Computed values

## (11-26)[1-100] symmetric tilt grain boundary of hcp Ru
r2SCAN results
shortest Ru-Ru distance: 2.44 Å